With r²SCAN+rVV10 on rev-vdW-DF2 geometries, we obtain for an ordered monolayer of the sulfonic acid C4H10O3S (R-SO3H → RSO3* + H*, R = butyl, H* on a surface anion) on bare monoclinic HfO2(001) (3.79 molecules per nm², 1 per cell) (remark: not checked against measurements) a grafting energy per molecule from the vapour onto the ungrafted surface (favourable when negative) of -3.43 eV. Calculations on an ordered monolayer of the phosphonic acid C18H39O3P (R-PO(OH)2 → RPO3H* + H*, R = octadecyl, H* on a surface anion) on bare m-ZrO2(-111) surface (Γ = 4.51 molecules nm⁻², 2/cell) with BEEF-vdW on rev-vdW-DF2 geometries (remark: not checked against measurements; a proton has passed between the heads, so the equation gives their average form) yield a grafting energy per molecule from the vapour onto the ungrafted surface (favourable when negative) of -2.81 eV.